Simulation summary

## Al3P2N [I-4m2, no. 119]
PET-OMat-S (machine-learned potential) results
cell volume per atom: 16.8 A^3/atom

## ordered ScTe0.5S0.5 [R-3m, no. 166], on the lattice of Y2TeS
r²SCAN+rVV10+SOC results
density of states within about 0.2 eV of the Fermi energy: 0.524 states/eV per atom
average band velocity magnitude at E_F: 2.379 10⁵ m/s

## LaRh2Zn3 [P6/mmm], +2% uniaxial strain along [1-100], other dimensions held
DFT (r2SCAN) results
mean nearest-neighbour distance: 2.682 Å
shortest center-to-vertex distance in the Rh coordination polyhedron: 2.589 Å
longest Rh bond length in the first coordination shell: 2.590 Å

## Mo2IrRh [Cmmm, no. 65]
DFT (LDA) results
cell volume per atom: 14.2 A^3/atom

## Nb2AsP [Pmc21]
PET-OMAD-S (machine-learned potential) results
cell volume per atom: 16.7 A^3/atom

## CuAuAg4 [C2/m, no. 12]
hybrid DFT (HSE06) results
Debye temperature Θ_D from the average sound velocity: 194.5 K

## YSc2Cu3O6 [C2/m, no. 12]
evGW@r²SCAN results
theoretical energy band gap: 4.24 eV

## ordered CdSn0.5Si0.5P2 [I-42m, no. 121]
MACE-MPA-0 (machine-learned potential) results
formation energy per atom: -0.15 eV atom⁻¹

## Zr2In [P6_3/mmc, no. 194]
vdW-DF-cx results
formation energy per atom: -0.30 eV atom⁻¹

## Mn6Mo2W [Fmmm, no. 69]
SevenNet-l3i5 (machine-learned potential) results
Debye temperature Θ_D from the average sound velocity: 353.6 K

## P2Se3 [P-3m1, no. 164]
r²SCAN+rVV10 results
cell volume per atom: 21.1 A^3/atom

## Pt3Te5Se [R3, no. 146]
rVV10 results
remark: without LO-TO splitting
top zone-centre optical mode: 162 cm⁻¹

## Mg2LaZn3 [P6/mmm, no. 191]
MS2 results
remark: doubtful: it includes the strain energy of another functional's geometry
formation energy per atom: -0.19 eV atom⁻¹

## CuNbO3 [C2/m, no. 12], -2% biaxial strain in the (001) plane
DFT (r2SCAN) results
remark: without LO-TO splitting
top zone-centre optical mode: 891 cm⁻¹

## WPt2 [Immm, no. 71], -2.25% uniaxial strain along [100]
DFT (r2SCAN) results
cell volume per atom: 15.0 A^3/atom

## Lu3ScS3O4 [Amm2, no. 38]
DFT (PBEsol) results
direction-averaged hole mass m_h (harmonic mean): 0.760 mₑ
Voigt–Reuss–Hill shear modulus: 56.03 GPa
E_VRH: 143.9 GPa
max. Γ phonon freq. (computed cell): 573.8 cm⁻¹
alloy formation enthalpy from the Amm2 parent compounds Lu4S3O4 and Sc4S3O4: -4.821 meV/atom
Poisson's ratio from the Hill-averaged bulk and shear moduli: 0.284

## NaRhO2 [Fd-3m]
DFT (PBEsol) results
min. optical phonon freq. at Γ (imag. as negative): 167.9 cm⁻¹
Tr(κ_L)/3 at 300 K: 23.84 W m⁻¹ K⁻¹
κ_l,avg (300 K, no isotope scattering): 23.86 W m⁻¹ K⁻¹

## TiZrTaSe6 [P3m1, no. 156], +1.5% biaxial strain in the (0001) plane, other dimensions held
optB88-vdW results
theoretical energy band gap: 0.00 eV

## KRbTiF4Cl2 [Cm, no. 8]
hybrid DFT (HSE06) results
average distance from Rb to its 4 nearest neighbors: 2.944 Å
average distance from K to its 4 nearest neighbors: 2.821 Å

## BaSn2Te3 [C2/c, no. 15]
PET-OMat-S (machine-learned potential) results
min. optical phonon freq. at Γ (imag. as negative): 23.00 cm⁻¹
Tr(κ_L)/3 at 300 K: 0.510 W m⁻¹ K⁻¹
κ_l,avg (300 K, no isotope scattering): 0.512 W m⁻¹ K⁻¹

## Ga7P3As3Sb [R3m, no. 160]
PET-MAD-S 1.6 (machine-learned potential) results
remark: without LO-TO splitting
top zone-centre optical mode: 376 cm⁻¹

## Be3Mg3S5Te [P3m1]
hybrid DFT (HSE06) results
cell volume per atom: 19.7 A^3/atom

## Ta2MoRh [P4/mmm, no. 123]
hybrid DFT (HSE06) results
remark: doubtful: differences from other cells or methods may come from unequal k-meshes, smearings or other settings; without LO-TO splitting
top zone-centre optical mode: 257 cm⁻¹

## Ti2GeC [R3m, no. 160]
DFT (r2SCAN) results
unit-cell parameter a: 3.066 Å
c-axis length: 19.66 Å
ρ: 5.615 g cm⁻³
mean nearest-neighbour distance: 2.271 Å
measured: Ti2GeC (H-phase, hexagonal, P63/mmc): density = 5.64 g/cm³ (X-ray)